alpha-tellurium(IV) oxide in P41212, no. 92, S_O; DD-RSH-CAM (remark: a further charge may be stable); q_max (stable charge states): 4 e; lowest stable net charge: -2 e
OH-terminated 4H-SiC(0001) (one OH per surface Si atom), (dimethylamino)trimethylsilane adsorbed, 0.98 nm² cell; transition-state theory on optB88-vdW//r2SCAN+rVV10 (remark: not checked against measurements; on the hexagonally stacked one of this polytype's two terraces); activation energy for molecular desorption from the Arrhenius equation at 250 °C: 0.67 eV; base-10 logarithm of the rate constant for desorption of the intact molecule in s⁻¹ at 150 °C: 9.9; base-10 logarithm of the rate constant for desorption of the intact molecule in s⁻¹ at 250 °C: 11.4; base-10 logarithm of the rate constant for desorption of the intact molecule in s⁻¹ at 350 °C: 12.4; base-10 logarithm of the rate constant for desorption of the intact molecule in s⁻¹ at 450 °C: 13.2
reaction Ti(CH3NCH2)* → Ti* + CH3NCH2* on Si-terminated C54-TiSi2(111); harmonic transition-state theory on rev-vdW-DF2 (remark: this method missed its lab check on barriers; the saddle has no imaginary mode on a rigid slab; an earlier saddle may be higher); log₁₀ of the forward rate constant kf (s⁻¹) at 200 °C: 2.6; log₁₀ of the forward rate constant kf (s⁻¹) at 300 °C: 4.2; log₁₀ of the forward rate constant kf (s⁻¹) at 400 °C: 5.4; log10(k_rev/s⁻¹) at 300 °C, per site at unit coverages: 6.3
W on Ti's site in amorphous Ti38B25N37, mean over sites; RPBE on r2SCAN geometries (remark: not checked against measurements; a learned potential made the glass; sites were chosen for an easy hop of the host's atom); dopant–vacancy pair binding energy, adjacent Ti vacancy, positive if attractive: -0.11 eV
gaseous BH3(NHMe2), name: (dimethylamine)trihydridoboron; ωB97X-D3(BJ); central atom–ligand distance d(B–H): 1.219 Å; d(B–N): 1.639 Å; H–B–H angle: 113 deg; H–B–N valence angle: 105 deg
gas-phase reaction Zr(nPr)Cl3 → ZrHCl3 + propene; ωB97M-V//PBE0-D3(BJ) (remark: not checked against measurements); heat of reaction at 298 K (ΔH, negative if exothermic): 129.4 kJ/mol; reaction free energy at 298 K and 1 bar: 82 kJ/mol; reaction free energy at 500 K and 1 bar: 47 kJ/mol; reaction free energy at 700 K and 1 bar: 13 kJ/mol
TaN(10-11) surface reaction CH2CCH* → CHCCH* + H* (ε phase, N-terminated slab); RPBE//rev-vdW-DF2 (remark: not checked against measurements); ΔEr (each adsorbed species calculated separately): 0.26 eV
hydroxylated (-111) face of monoclinic-phase ZrO2 bearing 4.5 bridging OH groups per square nanometer, C atom (bonded to 3 H and N; one of 2 alike) of intact adsorbed SiMe3(NMe2), coverage 0.75 per nm²; r2SCAN on r2SCAN+rVV10 geometries (remark: a bond of the surface opens); ground-state q_Bader(C): 0.22 e; Bader charge of C with the core hole (hole charge included): -0.81 e; gain in QTAIM electron population of the adsorbate due to the core hole (exaggerates the charge transfer): 0.11; initial-state ΔBE(C 1s) range across like atoms (max − min): 0.06 eV
m-hafnium(IV) oxide, Hg_Hf, in its lowest form at each charge; DFT (r2SCAN) (remark: not checked against measurements); algebraically smallest eigenvalue of Pij, the elastic dipole tensor, in the 0 charge state (positive if the crystal expands): 6.2 eV; P2 (q = 0), elastic dipole tensor eigenvalue with P1 ≤ P2 ≤ P3 (positive for expansion): 15.5 eV; maximum eigenvalue of the elastic dipole tensor Pij for q = 0 (positive = expansive): 18.3 eV
gaseous GeH2(PH3), name: dihydrido(phosphine)germanium; binary-encounter-Bethe (BEB) theory on Hartree-Fock orbitals with an ωB97M-V threshold (remark: not checked against measurements); electron collisional ionisation rate coefficient in a Maxwellian plasma with kT_e = 2 eV: 7.5e-16 m³/s; electron collisional ionisation rate coefficient in a Maxwellian plasma with kT_e = 3 eV: 4.4e-15 m³/s; electron collisional ionisation rate coefficient in a Maxwellian plasma with kT_e = 5 eV: 2.2e-14 m³/s; electron collisional ionisation rate coefficient in a Maxwellian plasma with kT_e = 10 eV: 8.9e-14 m³/s
gaseous Mo(CO)2(NO)⁻, singlet, anion of: dicarbonyl(nitrosyl)molybdenum; r2SCAN-D4//ωB97X-D3(BJ); S–T gap E_triplet − E_singlet (without ZPVE): 0.13 eV
2H-tungsten(IV) selenide in P63/mmc, no. 194, Pd_W; r2SCAN+rVV10 (remark: this charge state isn't settled); Bader charge of the Pd atom in charge state +1: 0.13 e; Bader charge of the Pd atom in charge state 0: 0.12 e; Bader charge of the Pd atom in charge state -2: 0.12 e